Computed values

Task: estimate the GGA-PBEsol result for Mg3CdO4 in C2/m.
Answer: static dielectric constant κ 14.2

Q: What does r²SCAN give for CaTl₂I₄ in C2/m (at 3 GPa)?
A: The static dielectric constant κ is 13.3.

Task: estimate the r²SCAN result for BaGeO3 in P212121.
Answer: static dielectric constant κ 11.1

Q: What does r²SCAN give for CuAlSeTe in I2₁2₁2₁ (remark: doubtful)?
A: The static dielectric constant κ is 9.7.

In experiments on unstrained Mg2SiO4 (forsterite, Pnma), the static permittivity is 6.22 (298 K).
Task: estimate the GGA-PBEsol result for magnesium orthosilicate (Mg₂SiO₄) in Cmc2₁ (+2.4% biaxial strain in the (001) plane).
Answer: static dielectric constant κ 21.3

Q: What does GGA-PBEsol give for CsMg₂Cd₂As₃ in Pmmm (remark: doubtful)?
A: The static dielectric constant κ is 18.6.

Q: What does r²SCAN give for Na₂CdGeSe₃S in Cm?
A: The static dielectric constant κ is 14.4.

Q: What does GGA-PBEsol give for BeNa₂SiSe₄ in I-4?
A: The static dielectric constant κ is 10.2.

Q: What does r²SCAN give for ScAl₂F₉ in P-3m1?
A: The static dielectric constant κ is 5.5.

Task: estimate the GGA-PBEsol result for SrCa2O3 in P-3m1 (at 3 GPa).
Answer: static dielectric constant κ 15.7

Task: estimate the r²SCAN result for Ca₂OBrI in C2/m.
Answer: static dielectric constant κ 7.3

Task: estimate the GGA-PBEsol result for BaGa2SiSe6 in P1.
Answer: static dielectric constant κ 14.4